Simulation summary

formula & case & functional & remark & nearest Ni neighbour distance from the Sb solute [Å] & nearest Ti neighbour distance from the Sb solute [Å] & nearest Si neighbour distance from the Sb solute [Å] & Bader charge of the antimony solute [e] & site volume of the Sb solute from Voronoi tessellation [Å^3] \\
\hline
Sb substituting for Si at the coincidence NiSi$_{2}$–TiN interface (Si-terminated NiSi$_{2}$(111), Ti-terminated TiN(111)) & ground-state solute site, one solute per 0.88 nm² of interface, lattice-matched at 7:12 surface cells with a 10.9° twist, TiN strained by -2.8% and -2.8% & r²SCAN & an idealized interface, with no sites tried inside the TiN & 2.46 & 2.72 & 2.87 & -0.41 & 16.5 \\